Relaxed structures from a DFT study of these cases:
- the reaction Sn(dmae)* + F* + Hdmae(g) → Sn(dmae)2* + HF(g) (dmae = 2-dimethylaminoethoxide) at a top Sn atom (originally bonded to 5 O and 1 F) on fluorinated rutile SnO2(110), with 9.3 F per nm²
- the reaction Sn(dmae)2* + 2 F* → Sn vacancy + SnF2(dmae)2(g) (dmae = 2-dimethylaminoethoxide) at a top Sn atom (originally bonded to 5 O and 1 F) on fluorinated rutile SnO2(110), with 9.3 F per nm²
- the reaction Sn* + 4 F* → Sn vacancy + SnF4(g) at a top Sn atom (originally bonded to 5 O and 1 F) on fluorinated rutile SnO2(110), with 9.3 F per nm²
- the reaction Sn* + 4 F* + 2 Hdmae(g) → Sn vacancy + SnF2(dmae)2(g) + 2 HF(g) (dmae = 2-dimethylaminoethoxide) at a top Sn atom (originally bonded to 5 O and 1 F) on fluorinated rutile SnO2(110), with 9.3 F per nm²
- a top Sn atom (originally bonded to 5 O and 1 F) carrying 1 dmae (the surface has 1 F fewer; dmae = 2-dimethylaminoethoxide) on fluorinated rutile SnO2(110), with 9.3 F per nm²
- a top Sn atom (originally bonded to 5 O and 1 F) carrying 2 dmae (the surface has 2 F fewer; dmae = 2-dimethylaminoethoxide) on fluorinated rutile SnO2(110), with 9.3 F per nm²

They can include metastable forms and reference structures, such as a clean host or a free molecule. Learned potentials proposed many of the starting structures, and made any amorphous part.

A slab (C8F22H20N2O86Sn48), relaxed in r2SCAN+rVV10 with the first 78 atoms held:
186
Lattice="11.7086 0 0 4.0184 10.9974 0 0 0 35" pbc="T T F"
F 2.622 1.834 6.001
F 5.241 3.667 6.001
F 7.865 5.499 6.001
F 10.487 7.33 6.001
F 13.108 9.16 6
F 4.019 10.996 6
F 7.162 0.92 6.77
F 9.783 2.751 6.77
F 12.404 4.586 6.769
F 3.317 6.419 6.77
F 5.939 8.251 6.77
F 8.559 10.085 6.769
Sn 11.705 0.003 7.896
Sn 2.618 1.837 7.897
Sn 5.239 3.67 7.898
Sn 7.86 5.502 7.898
Sn 10.481 7.336 7.897
Sn 13.102 9.168 7.897
O 9.626 0.187 8.003
O 4.697 1.655 8.011
O 12.247 2.02 8.004
O 7.318 3.487 8.01
O 3.159 3.853 8.006
O 9.939 5.321 8.011
O 5.781 5.686 8.006
O 12.56 7.154 8.012
O 8.402 7.519 8.005
O 3.473 8.987 8.01
O 11.023 9.352 8.005
O 6.094 10.82 8.011
Sn 5.851 0.004 8.1
Sn 8.472 1.837 8.101
Sn 11.093 3.67 8.098
Sn 13.714 5.503 8.1
Sn 4.627 7.336 8.1
Sn 7.248 9.169 8.099
O 7.161 0.921 9.353
O 9.782 2.755 9.352
O 12.402 4.587 9.352
O 3.316 6.42 9.352
O 5.937 8.254 9.352
O 8.558 10.087 9.352
O 11.704 0.006 9.982
O 2.617 1.838 9.983
O 5.239 3.671 9.983
O 7.86 5.503 9.983
O 10.481 7.336 9.983
O 13.102 9.17 9.983
Sn 1.308 0.92 11.277
Sn 3.929 2.753 11.277
Sn 6.55 4.586 11.278
Sn 9.171 6.419 11.278
Sn 11.792 8.252 11.277
Sn 14.413 10.085 11.277
O 9.217 0.772 11.363
Sn 7.162 0.921 11.416
O 5.106 1.071 11.364
O 11.839 2.604 11.364
Sn 9.783 2.753 11.415
O 7.727 2.903 11.363
O 2.751 4.437 11.364
Sn 12.404 4.586 11.414
O 10.348 4.736 11.364
O 5.373 6.27 11.362
Sn 3.317 6.42 11.415
O 12.969 6.569 11.362
O 7.994 8.103 11.363
Sn 5.938 8.252 11.415
O 3.882 8.402 11.363
O 10.614 9.936 11.362
Sn 8.559 10.085 11.415
O 6.503 10.235 11.362
O 11.706 0.004 12.594
O 2.618 1.837 12.595
O 5.239 3.671 12.595
O 7.86 5.504 12.595
O 10.482 7.336 12.595
O 13.102 9.169 12.594
O 7.157 0.917 13.476
O 9.757 2.737 13.466
O 12.403 4.585 13.451
O 3.315 6.416 13.454
O 5.947 8.252 13.455
O 8.587 10.102 13.476
Sn 11.704 0.004 14.628
Sn 2.62 1.836 14.628
Sn 5.241 3.659 14.626
Sn 7.859 5.503 14.617
Sn 10.482 7.339 14.617
Sn 13.101 9.176 14.626
O 9.656 0.153 14.713
O 4.666 1.685 14.706
O 12.275 1.983 14.712
O 7.292 3.528 14.712
Sn 11.08 3.661 14.74
O 3.183 3.818 14.71
O 9.913 5.358 14.7
O 5.8 5.651 14.713
O 12.538 7.188 14.708
O 8.425 7.486 14.7
O 3.453 9.018 14.694
Sn 7.271 9.185 14.749
O 11.048 9.313 14.714
O 6.072 10.853 14.703
Sn 8.437 1.814 14.838
Sn 13.71 5.5 14.767
Sn 4.63 7.339 14.755
Sn 5.875 0.019 14.852
O 9.794 2.759 16.066
O 12.386 4.579 16.055
O 3.32 6.425 16.058
O 5.952 8.282 16.056
O 8.544 10.072 16.122
O 7.145 0.925 16.172
O 2.646 1.801 16.717
O 5.252 3.62 16.706
O 7.852 5.525 16.694
O 10.464 7.356 16.693
O 13.1 9.196 16.699
O 4.033 10.979 16.717
Sn 1.307 0.924 17.939
Sn 6.545 4.584 17.915
Sn 9.18 6.407 17.913
Sn 11.806 8.252 17.911
Sn 3.936 2.75 17.96
O 2.755 4.4 18.007
O 5.406 6.264 18.004
O 12.948 6.588 18.021
O 3.854 8.441 18.04
Sn 14.394 10.105 17.968
O 9.244 0.768 18.08
O 11.865 2.57 18.07
Sn 9.794 2.756 18.118
O 7.734 2.965 18.067
Sn 12.406 4.585 18.127
O 10.329 4.766 18.061
Sn 3.315 6.413 18.121
Sn 5.909 8.258 18.096
O 5.042 1.047 18.215
O 8.01 8.064 18.165
O 10.608 9.869 18.156
Sn 8.583 10.052 18.203
O 6.507 10.267 18.201
Sn 7.175 0.962 18.613
F 5.041 3.989 19.238
F 2.566 1.91 19.309
F 7.857 5.541 19.292
F 10.529 7.257 19.268
F 13.212 8.985 19.262
F 4.042 10.996 19.311
F 9.753 2.763 20.046
F 12.413 4.6 20.044
F 3.332 6.393 20.041
F 5.82 8.192 20.036
O 6.304 2.099 20.145
O 7.899 0.005 20.239
H 7.494 3.696 20.698
H 7.742 7.975 20.655
H 11.205 9.104 20.67
N 8.636 9.9 20.664
H 6.527 10.136 20.724
H 3.452 0.653 20.842
H 9.496 7.989 20.979
C 6.988 2.808 21.1
H 6.426 5.926 21.077
C 8.554 8.497 21.145
C 11.205 10.132 21.061
C 7.415 10.606 21.134
H 5.664 0.622 21.263
C 9.774 10.546 21.409
H 7.758 2.207 21.605
H 4.964 3.373 21.68
H 4.784 5.631 21.659
C 5.817 5.751 21.978
H 11.756 10.082 22.01
C 5.934 3.306 22.168
H 8.353 8.527 22.223
H 7.376 10.544 22.227
H 9.58 10.312 22.463
H 8.373 4.742 22.592
H 5.91 6.637 22.607
N 6.276 4.589 22.699
H 5.885 2.574 22.98
C 7.562 4.699 23.337
H 7.6 5.611 23.934
H 7.735 3.834 23.977

A slab (C8F22H20N2O86Sn48), relaxed in r2SCAN+rVV10 with the first 78 atoms held:
186
Lattice="11.7086 0 0 4.0184 10.9974 0 0 0 35" pbc="T T F"
F 2.622 1.834 6.001
F 5.241 3.667 6.001
F 7.865 5.499 6.001
F 10.487 7.33 6.001
F 13.108 9.16 6
F 4.019 10.996 6
F 7.162 0.92 6.77
F 9.783 2.751 6.77
F 12.404 4.586 6.769
F 3.317 6.419 6.77
F 5.939 8.251 6.77
F 8.559 10.085 6.769
Sn 11.705 0.003 7.896
Sn 2.618 1.837 7.897
Sn 5.239 3.67 7.898
Sn 7.86 5.502 7.898
Sn 10.481 7.336 7.897
Sn 13.102 9.168 7.897
O 9.626 0.187 8.003
O 4.697 1.655 8.011
O 12.247 2.02 8.004
O 7.318 3.487 8.01
O 3.159 3.853 8.006
O 9.939 5.321 8.011
O 5.781 5.686 8.006
O 12.56 7.154 8.012
O 8.402 7.519 8.005
O 3.473 8.987 8.01
O 11.023 9.352 8.005
O 6.094 10.82 8.011
Sn 5.851 0.004 8.1
Sn 8.472 1.837 8.101
Sn 11.093 3.67 8.098
Sn 13.714 5.503 8.1
Sn 4.627 7.336 8.1
Sn 7.248 9.169 8.099
O 7.161 0.921 9.353
O 9.782 2.755 9.352
O 12.402 4.587 9.352
O 3.316 6.42 9.352
O 5.937 8.254 9.352
O 8.558 10.087 9.352
O 11.704 0.006 9.982
O 2.617 1.838 9.983
O 5.239 3.671 9.983
O 7.86 5.503 9.983
O 10.481 7.336 9.983
O 13.102 9.17 9.983
Sn 1.308 0.92 11.277
Sn 3.929 2.753 11.277
Sn 6.55 4.586 11.278
Sn 9.171 6.419 11.278
Sn 11.792 8.252 11.277
Sn 14.413 10.085 11.277
O 9.217 0.772 11.363
Sn 7.162 0.921 11.416
O 5.106 1.071 11.364
O 11.839 2.604 11.364
Sn 9.783 2.753 11.415
O 7.727 2.903 11.363
O 2.751 4.437 11.364
Sn 12.404 4.586 11.414
O 10.348 4.736 11.364
O 5.373 6.27 11.362
Sn 3.317 6.42 11.415
O 12.969 6.569 11.362
O 7.994 8.103 11.363
Sn 5.938 8.252 11.415
O 3.882 8.402 11.363
O 10.614 9.936 11.362
Sn 8.559 10.085 11.415
O 6.503 10.235 11.362
O 11.706 0.004 12.594
O 2.618 1.837 12.595
O 5.239 3.671 12.595
O 7.86 5.504 12.595
O 10.482 7.336 12.595
O 13.102 9.169 12.594
O 7.157 0.911 13.443
O 9.765 2.734 13.467
O 12.403 4.577 13.454
O 3.319 6.41 13.453
O 5.954 8.253 13.457
O 8.588 10.098 13.479
Sn 11.7 0.002 14.628
Sn 2.625 1.831 14.627
Sn 5.246 3.654 14.625
Sn 7.859 5.508 14.619
Sn 10.489 7.332 14.626
Sn 13.101 9.173 14.632
O 9.659 0.147 14.703
O 4.664 1.684 14.683
O 12.28 1.98 14.725
O 7.298 3.539 14.696
O 3.183 3.815 14.72
O 9.915 5.352 14.701
O 5.801 5.65 14.717
O 12.544 7.183 14.698
O 8.432 7.49 14.715
O 3.457 9.015 14.697
O 11.049 9.302 14.712
O 6.064 10.85 14.707
Sn 5.885 0.02 14.846
Sn 8.429 1.81 14.811
Sn 11.081 3.655 14.753
Sn 13.711 5.496 14.767
Sn 4.633 7.336 14.754
Sn 7.275 9.19 14.76
O 7.15 0.941 16.101
O 9.79 2.729 16.072
O 12.385 4.582 16.061
O 3.312 6.431 16.056
O 5.959 8.271 16.056
O 8.528 10.118 16.133
O 2.679 1.763 16.724
O 5.262 3.599 16.698
O 7.874 5.512 16.698
O 10.485 7.339 16.706
O 13.116 9.176 16.709
O 15.712 10.993 16.724
Sn 1.309 0.91 17.94
Sn 6.567 4.558 17.908
Sn 9.194 6.404 17.931
Sn 11.793 8.28 17.944
O 11.866 2.559 18.046
Sn 3.94 2.747 17.957
O 2.762 4.394 18.009
O 5.402 6.223 17.972
O 12.942 6.596 18.049
Sn 14.401 10.083 17.979
Sn 9.786 2.722 18.115
O 7.726 2.919 18.107
Sn 12.403 4.583 18.135
O 10.327 4.746 18.085
Sn 3.314 6.411 18.12
Sn 5.941 8.217 18.094
O 3.88 8.431 18.065
O 10.613 9.919 18.06
O 8.041 8.076 18.169
Sn 8.597 10.086 18.222
O 6.505 10.247 18.19
O 9.199 0.714 18.252
O 5.09 1.098 18.415
Sn 7.188 0.977 18.906
F 5.115 3.885 19.238
F 2.558 1.899 19.308
F 7.859 5.534 19.289
F 10.526 7.282 19.292
F 13.213 9.013 19.286
F 4.054 10.981 19.318
F 9.831 2.709 20.044
F 3.342 6.35 20.04
F 5.876 7.999 20.021
F 12.453 4.554 20.053
O 11.475 10.606 20.357
O 6.627 2.226 20.456
H 6.292 9.844 20.619
N 8.418 9.984 20.726
H 7.88 7.943 20.753
H 2.923 0.487 20.895
H 6.011 5.486 20.851
H 7.814 3.819 21.033
H 9.619 8.266 20.979
H 5.139 0.903 21.12
H 4.257 2.94 21.088
C 7.05 10.428 21.118
C 8.614 8.599 21.21
C 7.375 2.887 21.41
C 9.311 10.896 21.506
C 10.796 10.605 21.57
H 3.419 4.368 21.732
H 8.205 2.29 21.811
C 5.718 5.469 21.913
C 4.133 3.582 21.975
H 4.855 6.125 21.998
H 10.975 9.627 22.037
H 6.944 10.283 22.198
H 7.179 0.355 22.272
H 8.473 8.589 22.297
N 5.394 4.147 22.365
H 6.557 5.862 22.491
H 8.94 10.872 22.541
C 6.471 3.248 22.632
H 3.74 2.95 22.777
H 6.06 2.327 23.054
H 7.146 3.704 23.366

A slab (C8F22H20N2O86Sn48), relaxed in r2SCAN+rVV10 with the first 78 atoms held:
186
Lattice="11.7086 0 0 4.0184 10.9974 0 0 0 35" pbc="T T F"
F 2.622 1.834 6.001
F 5.241 3.667 6.001
F 7.865 5.499 6.001
F 10.487 7.33 6.001
F 13.108 9.16 6
F 4.019 10.996 6
F 7.162 0.92 6.77
F 9.783 2.751 6.77
F 12.404 4.586 6.769
F 3.317 6.419 6.77
F 5.939 8.251 6.77
F 8.559 10.085 6.769
Sn 11.705 0.003 7.896
Sn 2.618 1.837 7.897
Sn 5.239 3.67 7.898
Sn 7.86 5.502 7.898
Sn 10.481 7.336 7.897
Sn 13.102 9.168 7.897
O 9.626 0.187 8.003
O 4.697 1.655 8.011
O 12.247 2.02 8.004
O 7.318 3.487 8.01
O 3.159 3.853 8.006
O 9.939 5.321 8.011
O 5.781 5.686 8.006
O 12.56 7.154 8.012
O 8.402 7.519 8.005
O 3.473 8.987 8.01
O 11.023 9.352 8.005
O 6.094 10.82 8.011
Sn 5.851 0.004 8.1
Sn 8.472 1.837 8.101
Sn 11.093 3.67 8.098
Sn 13.714 5.503 8.1
Sn 4.627 7.336 8.1
Sn 7.248 9.169 8.099
O 7.161 0.921 9.353
O 9.782 2.755 9.352
O 12.402 4.587 9.352
O 3.316 6.42 9.352
O 5.937 8.254 9.352
O 8.558 10.087 9.352
O 11.704 0.006 9.982
O 2.617 1.838 9.983
O 5.239 3.671 9.983
O 7.86 5.503 9.983
O 10.481 7.336 9.983
O 13.102 9.17 9.983
Sn 1.308 0.92 11.277
Sn 3.929 2.753 11.277
Sn 6.55 4.586 11.278
Sn 9.171 6.419 11.278
Sn 11.792 8.252 11.277
Sn 14.413 10.085 11.277
O 9.217 0.772 11.363
Sn 7.162 0.921 11.416
O 5.106 1.071 11.364
O 11.839 2.604 11.364
Sn 9.783 2.753 11.415
O 7.727 2.903 11.363
O 2.751 4.437 11.364
Sn 12.404 4.586 11.414
O 10.348 4.736 11.364
O 5.373 6.27 11.362
Sn 3.317 6.42 11.415
O 12.969 6.569 11.362
O 7.994 8.103 11.363
Sn 5.938 8.252 11.415
O 3.882 8.402 11.363
O 10.614 9.936 11.362
Sn 8.559 10.085 11.415
O 6.503 10.235 11.362
O 11.706 0.004 12.594
O 2.618 1.837 12.595
O 5.239 3.671 12.595
O 7.86 5.504 12.595
O 10.482 7.336 12.595
O 13.102 9.169 12.594
O 7.157 0.912 13.452
O 9.764 2.733 13.47
O 12.404 4.577 13.455
O 3.319 6.409 13.455
O 5.953 8.251 13.458
O 8.589 10.099 13.48
Sn 11.7 0.003 14.627
Sn 2.625 1.829 14.625
Sn 5.245 3.654 14.622
Sn 7.861 5.508 14.617
Sn 10.489 7.332 14.625
Sn 13.102 9.172 14.631
O 9.658 0.147 14.711
O 4.665 1.684 14.691
O 12.28 1.981 14.729
O 7.298 3.538 14.704
O 3.183 3.814 14.727
O 9.915 5.352 14.704
O 5.802 5.649 14.722
O 12.544 7.183 14.702
O 8.433 7.49 14.718
O 3.457 9.015 14.7
O 11.05 9.303 14.72
O 6.064 10.849 14.709
Sn 5.886 0.02 14.849
Sn 8.43 1.811 14.819
Sn 11.081 3.655 14.752
Sn 13.71 5.495 14.767
Sn 4.633 7.336 14.753
Sn 7.274 9.189 14.756
O 7.149 0.941 16.122
O 9.794 2.73 16.078
O 12.385 4.582 16.067
O 3.313 6.431 16.06
O 5.959 8.27 16.059
O 8.524 10.117 16.133
O 2.673 1.763 16.724
O 5.261 3.601 16.697
O 7.876 5.514 16.7
O 10.488 7.333 16.708
O 13.119 9.173 16.711
O 15.715 10.991 16.727
Sn 1.309 0.909 17.944
Sn 3.938 2.748 17.947
Sn 6.568 4.558 17.9
Sn 9.195 6.403 17.933
Sn 11.794 8.278 17.941
O 2.764 4.395 18.016
O 5.403 6.222 17.986
O 10.609 9.916 18.045
Sn 14.404 10.082 17.978
O 11.869 2.559 18.062
Sn 9.791 2.723 18.12
O 7.729 2.921 18.095
Sn 12.405 4.583 18.139
O 10.328 4.748 18.102
Sn 3.314 6.412 18.119
O 12.945 6.595 18.063
Sn 5.942 8.217 18.094
O 3.881 8.428 18.08
O 9.205 0.717 18.244
O 8.04 8.074 18.178
Sn 8.593 10.084 18.213
O 6.504 10.246 18.201
O 5.085 1.097 18.402
Sn 7.182 0.972 18.84
F 5.113 3.886 19.24
F 2.569 1.902 19.314
F 7.849 5.53 19.293
F 10.525 7.286 19.297
F 13.211 9.016 19.29
F 4.053 10.982 19.325
F 3.36 6.341 20.047
F 5.884 7.999 20.027
F 9.818 2.713 20.052
F 12.469 4.553 20.06
O 11.467 10.629 20.323
O 6.626 2.221 20.42
H 6.3 9.827 20.637
N 8.423 9.993 20.728
H 5.825 5.689 20.792
H 7.908 7.949 20.758
H 2.912 0.48 20.886
H 7.793 3.844 20.957
H 9.642 8.288 20.984
H 5.132 0.917 21.094
C 7.055 10.426 21.123
H 4.204 2.882 21.196
C 8.635 8.612 21.215
C 7.354 2.917 21.348
H 3.466 4.483 21.466
C 10.803 10.641 21.541
C 9.314 10.917 21.492
H 8.178 2.34 21.793
C 4.089 3.707 21.908
C 5.711 5.578 21.879
H 10.995 9.671 22.021
H 7.188 0.403 22.231
N 5.389 4.227 22.237
H 4.895 6.247 22.151
H 6.958 10.295 22.207
H 8.494 8.603 22.303
H 6.642 5.877 22.36
H 8.954 10.899 22.532
C 6.434 3.316 22.561
H 3.609 3.3 22.806
H 5.996 2.409 22.981
H 7.1 3.78 23.296
